Calculated properties

At the LDA level, Ba3Pb2SnS6 in C2 shows a calculated minimum direct band gap of 1.863 eV.